Calculated properties

According to r2SCAN+rVV10//rev-vdW-DF2, HCHO adsorbed on Mo(110) precovered with 1.7 PhEt per nm² (1.75 nm² cell, PhEt: ethylbenzene) (remark: the same calculation in rev-vdW-DF2 missed its lab check on clean surfaces; the search may have missed a lower arrangement of the layer) has an adsorbate binding energy (negative = attractive) of -2.66 eV. At the ωB97X-D3(BJ) level, the protonolysis reaction MoH$_{2}$Cl$_{2}$(g) + H$_{2}$(g) → MoH$_{3}$Cl(g) + HCl(g) shows a d(Mo–H) of the new bond in the first product of 1.68 angstrom, a Mo-H Mayer BO (bond formed, product 1) of 0.98, a Hirshfeld charge q(Mo) in the first product of 0.55 e, a new H–Cl bond length in the second product of 1.28 angstrom and a Mayer's bond order for the new hydrogen-chlorine bond in the second-listed product of 0.99. According to ωB97M-V/SMD//B3LYP-D4, aqueous-phase rupture of the Si–N linkage in Si(CH$_{3}$)(NH$_{2}$)$_{2}$-NHSiH$_{3}$, a cluster mimicking SiCN, by a pair of HF molecules (associative mechanism, 3 additional explicit waters, preformed etchant complex at 1 mol/L) (remark: this method missed its lab check) has a ΔE$_{el}$(separated reactants → product complex) of -184.4 kJ/mol. According to GGA-PBEsol, layered hexagonal GaN co-doped with 8.33 cat% Mg and 8.33 cat% Zr, held flat (epitaxially strained to the (0001) plane of the wurtzite phase at +2% biaxial strain, single Ga$_{40}$Mg$_{4}$Zr$_{4}$N$_{48}$ SQS) (remark: not checked against measurements) has an energy referenced to the wurtzite film of 321.2 meV per formula unit. According to RPBE on r2SCAN geometries, P_W substitutional defect in amorphous W$_{50}$Si$_{20}$N$_{30}$ (site average) (remark: not checked against measurements; a learned potential made the glass; some hops differ from the host atom's; some hops don't start from their lowest state; only 2 sites gave a value; sites were chosen for an easy hop of the host's atom) has a binding energy to a neighboring W vacancy (positive = attractive) of 0.47 eV and a ΔE$_{a}$ vs W self-diffusion, vacancy hop (barrier difference − binding) of -0.78 eV. According to RPBE//r2SCAN+rVV10, the etch step (*O)3Si(OH) + HF(g) + HF(g) → (*O)3SiF + HF(g) + H2O(g) (HF replacing OH, with a second HF as the proton's relay) on α-quartz SiO$_{2}$(10$\bar{1}$0) with 7.6 vicinal silanols per 100 Å² (in-plane cell area of 1.31 nm²) (remark: r2SCAN+rVV10 missed its lab check on barriers) has a ΔE‡ measured from the separated reactants of 0.85 eV. According to ωB97M-V/SMD//B3LYP-D4, the second intermediate (Int2) for HF$_{2}$⁻ attack on TaO(OH)$_{2}$-OTaO(OH)$_{2}$ (a cluster representing Ta$_{2}$O$_{5}$) leading to Ta–O bond rupture in water (3 further explicit waters, etchant at 1 mol/L, a path on which the metal first binds the new group; at this point: with the bond whole and a new group other than water on the metal) has a bond order (Wiberg) of the new Ta–F linkage of 0.58. At the RPBE//r2SCAN+rVV10 level, the removal of one surface atom as Cu(g) on F-covered Cu(100) at a coverage of 7.9 F atoms/nm², starting from the clean surface (cell area 1.01 nm²) (remark: not checked against measurements; an upper bound) shows a lowest-energy removal cost among the sites examined, any ligands taken off the surface of 3.01 eV. At the HSE06//r2SCAN+rVV10 level, the reaction HCl(g) → HCl(surface, split or whole) on GaN(0001) surface precovered with 3/4 ML OH and 1/4 ML H$_{2}$O atop Ga, with 1.9 HCl per nm² then adsorbed (cell area 1.05 nm²) (remark: not checked against measurements; a rebuilt layer, which a real surface needn't reach; the polar slab has an unscreened field; the starting surface has a lower form) shows a mean ΔE$_{rxn}$ from zero up to this coverage of -1.80 eV and a mean energy change of the reaction on going from 1.0 nm⁻² to this coverage of -2.21 eV. According to r2SCAN molecular dynamics, the recoil ejection of S from the surface of GaAs(100)-(2×2), ending in As-S pairs (kick along the outward normal to S, 2 S-Ga and 1 S-As bonds to the surface, 0.35 Å below the highest atom, 1.28 nm² cell at 0 K, one trajectory at 7.263 eV recoil) has an instantaneous E$_{k}$ of S in the surface-normal direction at 93.7 fs of 0.79 eV, an instantaneous E$_{k}$ of S in the surface-normal direction at 117.76 fs of 0.61 eV and an instantaneous E$_{k}$ of S in the surface-normal direction at 142.9 fs of 0.51 eV. According to PBEsol (partly with r2SCAN force constants) + T-matrix and Boltzmann transport, a Co interstitial in cubic boron monophosphide (q = +1, S = 2/2, without phonon–carrier scattering, n$_{def}$ = 1×10²⁰ cm⁻³) (remark: the same calculation in r2SCAN missed its lab check on dopants that give free carriers; leaves out scattering by the defect's spin or reorientation; from a small supercell, whose images affect the defect strongly) has a mean phonon-defect scattering rate τ⁻¹ at a frequency of 1.5 THz of 0.16 ns⁻¹, a mean phonon-defect scattering rate τ⁻¹ at a frequency of 2 THz of 0.57 ns⁻¹, a mean phonon-defect scattering rate τ⁻¹ at a frequency of 3 THz of 4.5 ns⁻¹, a mean phonon-defect scattering rate τ⁻¹ at a frequency of 4 THz of 34 ns⁻¹, a mean phonon-defect scattering rate τ⁻¹ at a frequency of 6 THz of 140 ns⁻¹ and a mean phonon-defect scattering rate τ⁻¹ at a frequency of 8 THz of 84 ns⁻¹. According to ωB97M-V/SMD//B3LYP-D4, the second intermediate in the aqueous cleavage of the Si-N bond of SiF2-NH in the ring SiF2NH(SiH2NH)3 (a cluster model of silicon nitride) by HF2⁻ (3 further explicit waters, etchant at 1 mol/L, associative path; at this point: adduct) has a WBI(Si–N_leaving) of 0.81, an intrinsic atomic orbital partial charge on the central silicon atom of 1.94 e and an IAO-derived partial atomic charge on the N being displaced of -1.18 e. According to r2SCAN with semicore states, an O atom (bonded to 2 In and 2 Zn at 1.97 to 2.11 Å) in amorphous In-Zn oxide (In:Zn = 2:1) (defect-free, quenched sample 7) (remark: such values missed their lab check; a learned potential made the glass; the sign means little, as η is near 1) has a NQCC C_Q for ¹⁷O of -1.57 MHz. At the LAK on r2SCAN geometries level, an O atom (bonded to 3 In and 1 Zn at 1.98 to 2.28 Å) in amorphous In-Ga-Zn oxide (In:Ga:Zn = 5:1:6) (defect-free, quenched sample 7) (remark: such values missed their lab check; a learned potential made the glass) shows a NQCC C_Q for ¹⁷O of -1.37 MHz. According to r2SCAN meta-GGA, interstitial hydrogen at the coincidence boundary between B20-type CoSi(001) and the Ti-terminated TiN(111) surface (solute coverage 1 atom per 1.15 nm², 6:15 coincidence cell, 0° rotation, TiN strained 1.5% and -2.4%) (remark: this method missed its lab check; an idealized interface, with no sites tried inside the TiN; r2SCAN probably overstates its magnetism; the host has moments that may be an artifact; the interface was relaxed in a higher electronic state; the conductor would break within itself first) has a free-surface minus interface segregation energy per solute atom (Rice-Wang, negative = embrittling), with the solute on the TiN fracture surface of -1.03 eV and a ΔW$_{sep}$ (solute on the TiN fracture surface) of -0.14 J/m^2. According to HSE06 hybrid DFT, Pb replacing Al in cubic AlGa$_{3}$P$_{4}$ (P$\bar{4}$3m, no. 215) (ordered alloy) has a d$_{min}$(Pb–P), q = +1 of 2.55 angstrom, an off-centre displacement of the Pb atom at charge +1 of 0.00 angstrom, a d$_{min}$(Pb–P), q = -1 of 2.69 angstrom and an off-centre displacement of the Pb atom at charge -1 of 0.32 angstrom. At the PBEsol on HSE06 geometries level, Al on B's site next to Be on B's site in h-BN (P63/mmc) (at the measured lattice, charge +1, spin 1, about C1 symmetry, nucleus: N with 1 B at 1.42 Å, 1 Be at 1.58 Å and 1 Al at 1.79 Å, with the most spin) shows a ¹⁴N Fermi contact hyperfine constant of 5.88 MHz, a ¹⁴N dipolar HFCC A$_{dip}$ (A∥ = A$_{iso}$ + 2A_dip) of 13.5 MHz, a ¹⁴N nuclear quadrupole coupling constant of 3.76 MHz and a net spin within the atom's Voronoi cell of 0.549 electrons. At the ωB97M-V//ωB97X-D3(BJ) level, the entrance-channel complex of the gas-phase Co(CO)$_{2}$(NO) + HBr → CoHBr(CO)$_{2}$(NO) oxidative addition (singlet state) (remark: not checked against measurements; spin-contaminated) shows a H − H(separated reactants) at 298 K of -35.4 kJ/mol. At the PBE0-D3(BJ)/SMD//B3LYP-D4 level, the aqueous cleavage of the Ge-Ge bond of Ge(GeH3)(OH)2-GeH3 (a cluster model of germanium) by F⁻ (1 further explicit water, etchant at 1 mol/L, associative path) (remark: this method missed its lab check; with so few waters the separated reactants lie too high, so the etchant seems too reactive) shows a Gibbs free energy of the reactant complex relative to the separated reactants at 25 °C of -4.5 kJ/mol, a Gibbs free energy change at 25 °C from the separated reactants to transition state 1 (Ge-F bond-forming step) of 26.3 kJ/mol, a ΔG of the first intermediate (adduct) vs. separated reactants at 25 °C of 15.0 kJ/mol, a Gibbs free energy ΔG at 25 °C of the second transition state, in which the Ge–Ge bond breaks, referenced to infinitely separated reactants of 66.8 kJ/mol, a G$_{rel}$ of intermediate 2 after bond scission and attachment of a new group to the center (25 °C, reference: separated reactants) of 60.1 kJ/mol and a ΔG(separated reactants → H-transfer TS3) at 25 °C of 77.9 kJ/mol. According to G0W0@ωB97X-D3(BJ)//ωB97X-D3(BJ), gaseous SbCl3(OMe2) (name: trichloro(dimethyl ether)antimony) (remark: not checked against measurements) has a negative of the energy of occupied level 14 relative to vacuum, counted from the highest, degenerate levels grouped of 18.1 eV, a negative of the energy of occupied level 15 relative to vacuum, counted from the highest, degenerate levels grouped of 22.0 eV, a negative of the energy of occupied level 16 relative to vacuum, counted from the highest, degenerate levels grouped of 24.2 eV, a negative of the energy of occupied level 17 relative to vacuum, counted from the highest, degenerate levels grouped of 24.5 eV, a negative of the energy of occupied level 18 relative to vacuum, counted from the highest, degenerate levels grouped of 25.6 eV and a negative of the energy of occupied level 19 relative to vacuum, counted from the highest, degenerate levels grouped of 32.7 eV. At the rev-vdW-DF2 level, adsorbed CH$_{3}$NCH$_{2}$ on Si-terminated NbSi$_{2}$(10$\bar{1}$2) carrying 5.9 pre-adsorbed N per nm² (A = 1.53 nm²) (remark: the surface itself rearranges; the layer rearranges into a lower form than its reference) shows a shortest C–Si bond length between adsorbate and surface of 1.92 angstrom, a shortest N–Si bond length between adsorbate and surface of 1.75 angstrom, a shortest N–Nb bond length between adsorbate and surface of 2.65 angstrom, a C–H bond length in the adsorbate of 1.10 angstrom and a longest C–N bond in the adsorbed species of 1.50 angstrom. According to CCSD(T)//ωB97X-D3(BJ), the gas-phase dissociative ionization e⁻ + Sc(OH)(OEt)2 → Sc(OEt)2 + OH⁺ + 2 e⁻ (remark: not checked against measurements) has a 0 K thermochemical threshold energy of 18.41 eV. According to GGA-PBEsol, Cl diffusion along the Σ9 (221)[1-10] symmetric tilt grain boundary in fcc Rh (remark: the same calculation in r2SCAN missed its lab check) has an energy of the segregated solute minus that at its most stable site in bulk Rh of -1.20 eV. According to ωB97M-V/SMD//B3LYP-D4, the aqueous oxidation of the Si-Si bond of Si(SiH3)3-SiH3 (a cluster model of silicon) by H2O2 with F⁻ (3 further explicit waters, etchant at 1 mol/L, its parts already together, multistep oxidation) (remark: this method missed its lab check) has a reactant complex (RC) electronic energy relative to infinitely separated reactants of -21.2 kJ/mol, an electronic energy of the intermediate relative to the separated reactants (with the bond broken and nothing in its place) of -18.4 kJ/mol, an electronic energy of the second transition state relative to the separated reactants (2 Si-O bonds form, O-O breaks and H transfer) of 44.0 kJ/mol and a ΔE$_{el}$(separated reactants → product complex) of -513.0 kJ/mol. According to RPBE//rev-vdW-DF2, an adlayer of IrCp on Ir(100) (A = 1.19 nm²) (remark: not checked against measurements) has an average formation energy per adsorbate at a coverage of 0.8 nm⁻², relative to bulk Ir and gas-phase CH$_{4}$ and H$_{2}$ of 5.06 eV, an average formation energy per adsorbate at a coverage of 1.7 nm⁻², relative to bulk Ir and gas-phase CH$_{4}$ and H$_{2}$ of 5.14 eV, an average formation energy per adsorbate at a coverage of 2.5 nm⁻², relative to bulk Ir and gas-phase CH$_{4}$ and H$_{2}$ of 5.49 eV, an average formation energy per adsorbate at a coverage of 3.4 nm⁻², relative to bulk Ir and gas-phase CH$_{4}$ and H$_{2}$ of 5.66 eV and an average formation energy per adsorbate at a coverage of 4.2 nm⁻², relative to bulk Ir and gas-phase CH$_{4}$ and H$_{2}$ of 6.45 eV. At the PBEsol on r2SCAN geometries level, Nb on Ni's site in NiSi (Pnma) (rich limits set by the pure elements or spontaneous vacancies, ignoring other compounds) (remark: not checked against measurements) shows a solution energy of Nb under Ni-rich conditions, relative to bulk Nb of 2.02 eV and a solution energy of Nb under Si-rich conditions, relative to bulk Nb of 0.84 eV. At the HSE06 on r2SCAN+rVV10 geometries level, wurtzite Al0.75Sc0.25N with Zr on 6.25% of the cation sites and compensating vacancies on 2.08% of the cation sites ((0001) film at -1% biaxial strain, one quasi-random Al32Sc12Zr3N48 cell, uniform polarization reversal through the layered hexagonal structure) (remark: not checked against measurements) shows a ferroelectric switching energy barrier of 255.2 meV per formula unit. At the r2SCAN on HSE06 geometries level, a defect pair of Ti replacing Hf and Zr replacing Hf in ferroelectric orthorhombic hafnium dioxide (charge -2, spin 1, about C1 symmetry, nucleus: Ti with 7 O at 2.15 to 2.40 Å, part of the defect and with the most spin) (remark: not checked against measurements; the electron may be partly the host's own) shows a quadrupole coupling constant eQV_zz/h for titanium-47 of -24.3 MHz. At the harmonic transition-state theory on r2SCAN+rVV10//rev-vdW-DF2 level, the reaction H2O* → OH* + H* on Si-terminated IrSi(011) (axes b < a < c) precovered with 5.1 OH per nm² (A = 1.57 nm²) (remark: the same calculation in rev-vdW-DF2 missed its lab check on clean surfaces' barriers; the layer rearranges into a higher form than its reference, and a lower one may exist) shows a log10 of the reverse rate constant in s⁻¹ at 300 °C, per site at unit coverages of 3.5. According to r2SCAN+rVV10, the reaction O-H* + O-Y(MeCp)2* → (O)2Y(MeCp)* + MeCpH (later ligand exchange; following O-H* + Y(MeCp)3 → O-Y(MeCp)2* + MeCpH; the grafted Y is bonded to one O and one OH of the surface) on bixbyite-type Y$_{2}$O$_{3}$(111), hydroxylated, with a bridging OH density of 3.1 nm⁻² (simulation cell of area 1.94 nm²) has a zero-point correction to the activation barrier (from the start of the path) of -0.09 eV. At the r2SCAN+rVV10 level, layered hexagonal AlN co-doped with 16.7 cat% Zn and 16.7 cat% Ti, held flat (epitaxially strained to the (0001) plane of the wurtzite phase at -1% biaxial strain, single Al$_{32}$Zn$_{8}$Ti$_{8}$N$_{48}$ SQS) shows an effective coordination of Al atoms of 3.4, a mean bond length at Al sites of 1.808 angstrom, an effective coordination of Zn atoms of 3.3, a mean bond length at Zn sites of 1.899 angstrom, an effective coordination of Ti atoms of 3.7 and a mean bond length at Ti sites of 1.875 angstrom. According to RPBE ΔSCF on r2SCAN+rVV10 geometries, a surface Co atom (bonded to H and 9 Co; level with the adsorbate-free surface's top heavy atom; one of 2 alike) beside the adsorbed product of the step B2H6 → H* + B2H5* (B2H6 dissociates at its B-H bond) on bare Co(0001) (coverage 1.19 per nm²) (remark: its lab check passed, but had no case like this; its calibration, in a metal, may not carry over; the product may have lower forms; about the mean of a spin-split line) has a Co 2p3/2 BE (vs. E$_{F}$, one-point calibration to experiment) of 778.16 eV.